Simulation summary

Q: What does DFT (r2SCAN) give for NaAuIn4 (Cmcm, orthorhombic)?
A: The total magnetic moment per atom is 0.0 μ_B/atom.

Task: estimate the the study of a defect in HSE06 (with r2SCAN's lattice and size correction) result for V_O in Ti3Te2O12 (P312, trigonal).
Answer: HSE06 donor charge transition level below the conduction band minimum 1.64 eV and HSE06-calculated depth of the deepest anion vacancy defect level, measured from the nearer of the VBM and CBM 1.64 eV

Task: estimate the r2SCANh result for SrAl2C2 (P-3m1, trigonal).
Answer: formation energy -0.2 eV per atom

Task: estimate the r2SCAN with independent particles and HSE06's gap result for Li11CuZr4Nb4Te8O48 (P1, triclinic) (gap: HSE06, wavelength: 589, thickness: 500).
Answer: spread of the absorption onset energy E_onset between polarisations 0.29 eV, absorption coefficient at 589 nm 0.44 per μm, theoretical maximum solar cell efficiency for a film 500 nm thick 15.9 % and high-frequency dielectric constant ε∞ in the independent-particle approximation 4.15

Q: What does hybrid DFT (HSE06) give for Cu2CdGe3S8 (C2, monoclinic)?
A: The computed smallest direct band-gap energy Eg,dir is 1.58 eV and the computed electronic band gap Eg with SOC included is 1.58 eV.

Q: What does DFT (r2SCAN) give for La2Hf3N6 (C2/m, monoclinic)?
A: The shear modulus is 99 GPa and the Young's modulus is 248 GPa.

Q: What does RPBE give for a (1 0 0)-oriented pyrite-type RhTe2 surface (slab: large)?
A: The RPBE-calculated hydrogen adsorption energy ΔE_H* is -0.05 eV, the CH3 adsorption energy (RPBE) is 1.08 eV and the RPBE adsorption energy difference ΔE_H − ΔE_CH3 is -1.13 eV.

Task: estimate the hybrid DFT (HSE06) result for KInO2 (P63/mmc, hexagonal).
Answer: computed smallest direct band-gap energy Eg,dir 3.81 eV and computed electronic band gap Eg with SOC included 3.72 eV

Task: estimate the DFT (r2SCAN) result for ZrGeSi (Fdd2).
Answer: total magnetic moment per atom 0.0 μ_B/atom

Q: What does DFT (r2SCAN) give for ordered Hf0.8Ti0.2N (I4/m, tetragonal)?
A: The cell volume per atom is 11 Å³/atom.

Q: What does DFT (r2SCAN) give for hexagonal ReB2 (P63/mmc, hexagonal)?
A: The total magnetic moment per atom is 0.0 μ_B/atom.

Task: estimate the DFT (r2SCAN) result for (AsH3)(H2S)7(As4S4)4 (P1, triclinic).
Answer: ion-clamped dielectric constant (r²SCAN) 4.50